Computed values

When zircon-type ScPO4 in I41/amd is calculated with diffusion Monte Carlo on cohesion (with LDA's fixed nodes, against r2SCAN+rVV10), the DMC correction to the cohesive energy is -0.09 eV atom⁻¹.
We ran r²SCAN on the barium vanadium hydride BaV2H6 in Fd-3m and found that its theoretical smallest direct band-gap energy Eg,dir is 1.01 eV.
When Mn5Nb2O12 in R-3 is calculated with PBE+U, the largest site-resolved magnetic moment is 4.31 μB, the magnetic polarization J is 0.00 T and the magnetic energy difference ΔE = E_other − EFM (lowest-energy other order) is -15 meV per magnetic atom.
We ran r²SCAN on Mn3Sb2As in Cmcm and found that its formation energy from the elements is -0.29 eV atom⁻¹.
When NaLi3N4 in Cmmm (no spin) is calculated with r²SCAN, the formation energy from the elements is -0.30 eV atom⁻¹.
When the silver iron fluoride AgFe2F3 in C2 is calculated with r2SCAN+U, the mean atomic volume is 22.1 Å³ per atom.
When the scandium molybdenum cobalt antimonide Sc2MoCo3Sb3 in P3m1 is calculated with GGA-PBE, the mean atomic volume is 18.1 Å³ per atom.
We ran r2SCAN+rVV10 on 1T-SnSe2 in P-3m1 and found that its theoretical Eg is 0.89 eV. Experiment gives SnSe2 (P-3m1) a band gap of 1.0 eV.
We ran r²SCAN on GdAl3 intermetallic in R-3m and found that its volumetric mass density is 5.04 g cm⁻³, its energy relative to competing phases is 11 meV atom⁻¹, its cohesive energy (E_coh) is 4.14 eV atom⁻¹ and its electronic DOS g(EF) is 0.33 per eV per atom. As measured, GdAl3 (hexagonal, P63/mmc) has a density of 4.96 g/cm³.
We ran GGA-PBE on Ba2InLaS2Se3 in Cmc2_1 and found that its theoretical Eg is 1.35 eV.
We ran r²SCAN on terbium dialuminide (TbAl2) in P6/mmm and found that its mean atomic volume is 21.0 Å³ per atom.
We ran r²SCAN on Hg2CdI6 in I-42m and found that its magnetization M is 0.00 Bohr magnetons per atom.
When Be2Cl5I2Mo in Pma2 is calculated with r2SCAN+U, the formation energy from the elements is -1.24 eV atom⁻¹.
We ran HSE06+D3 on ClCsI4La2 in I4/mcm and found that its theoretical smallest direct band-gap energy Eg,dir is 0.83 eV and its volumetric mass density is 5.59 g cm⁻³.
When Gd2HNO in P3m1 is calculated with r²SCAN, the formation energy from the elements is -2.13 eV atom⁻¹.
When Rh8IrAg3Zn12 intermetallic in I4/mmm is calculated with r²SCAN, the formation energy from the elements is -0.38 eV atom⁻¹.
We ran r²SCAN on RbNa2Au2 in I4/mmm and found that its magnetization M is 0.00 Bohr magnetons per atom.
When the yttrium cobalt nitride YCoN2 in P4/mmm is calculated with r²SCAN, the formation energy from the elements is -0.83 eV atom⁻¹.
We ran r2SCAN+rVV10 on the copper oxide Cu3O4 in P2_1/c and found that its current spin polarization along the optimal direction is 0.0 %, its maximum altermagnetic splitting ΔE_max is 0.00 eV, its average altermagnetic spin splitting is 0.000 eV and its altermagnetic (AM) stabilisation energy ΔE = min(E_non-AM) − min(EAM) is -9.9 meV per magnetic atom.
We ran r²SCAN on the lanthanum yttrium beryllium oxide LaY3Be2O8 in P2_1 and found that its formation energy from the elements is -3.53 eV atom⁻¹.
When the lutetium gallium oxide LuGaO2 in P6_3mc is calculated with r²SCAN, the formation energy from the elements is -2.42 eV atom⁻¹.
We ran r²SCAN on LiPF6 in Cmc21 and found that its magnetization M is 0.00 Bohr magnetons per atom.
When YIr3 in R-3m is calculated with r²SCAN, the volumetric mass density is 15.75 g cm⁻³, the energy relative to competing phases is 12 meV atom⁻¹, the cohesive energy (E_coh) is 7.02 eV atom⁻¹ and the electronic DOS g(EF) is 0.91 per eV per atom.
We ran r2SCAN+rVV10 on As3K2SbTe2 in P1 and found that its volumetric mass density is 4.30 g cm⁻³, its energy relative to competing phases is 30 meV atom⁻¹ and its cohesive energy (E_coh) is 2.87 eV atom⁻¹.